[r²SCAN, with independent particles] hexagonal Ca2Pt6Si in P63/mmc: k (film, λ = 365 nm) = 2.66, index of refraction of the film at 365 nm = 2.03
[r²SCAN+rVV10 with the gap of HSE06, with independent particles] orthorhombic YWB4 in Pbam: k (film, λ = 365 nm) = 2.50, index of refraction of the film at 365 nm = 3.00
[r²SCAN, with independent particles] rhombohedral Y2Ni5Zn12 in R-3m: k (film, λ = 365 nm) = 2.65, index of refraction of the film at 365 nm = 2.09
[r²SCAN, with independent particles] Y3Cu2Al7 in R-3m: k (film, λ = 365 nm) = 3.31, index of refraction of the film at 365 nm = 2.42
[r²SCAN, with independent particles] tetragonal Mg2Au6Ga in P42/mnm: k (film, λ = 365 nm) = 2.47, index of refraction of the film at 365 nm = 1.16
[r²SCAN, with independent particles] cubic IrAu7 in Fm-3m: k (film, λ = 365 nm) = 2.40, index of refraction of the film at 365 nm = 1.57
[r²SCAN, with independent particles] orthorhombic Nb4V2Si5 in Ibam: k (film, λ = 365 nm) = 2.61, index of refraction of the film at 365 nm = 2.92
[r²SCAN with the gap of HSE06, with independent particles] cation-ordered wurtzite Zn3WN4: k (film, λ = 365 nm) = 0.00, index of refraction of the film at 365 nm = 2.84
[r²SCAN, with independent particles] orthorhombic LiGdSn2 in Cmcm: k (film, λ = 365 nm) = 2.99, index of refraction of the film at 365 nm = 2.57
[r²SCAN+rVV10, with independent particles] hexagonal CaPd6Sn4 in P-6m2: k (film, λ = 365 nm) = 2.29, index of refraction of the film at 365 nm = 1.85
[r²SCAN+rVV10, with independent particles] trigonal MnTa2S4 in P-3m1: k (film, λ = 365 nm) = 1.61, index of refraction of the film at 365 nm = 3.34
[r²SCAN, with independent particles] C15 HfCo2 in Fd-3m: k (film, λ = 365 nm) = 3.38, index of refraction of the film at 365 nm = 2.27
[r²SCAN, with independent particles] cubic GdPt3 in Pm-3m: k (film, λ = 365 nm) = 2.92, index of refraction of the film at 365 nm = 2.40
[r²SCAN, with independent particles] monoclinic V2Cu in P21/m: k (film, λ = 365 nm) = 3.40, index of refraction of the film at 365 nm = 2.79
[r²SCAN+U with the gap of HSE06, with independent particles] orthorhombic Sr2Mn2O5 in Pbam: k (film, λ = 365 nm) = 0.26, index of refraction of the film at 365 nm = 2.85
[r²SCAN+U with the gap of HSE06, with independent particles] monoclinic manganese(IV) selenite in P21/c: k (film, λ = 365 nm) = 0.10, index of refraction of the film at 365 nm = 2.57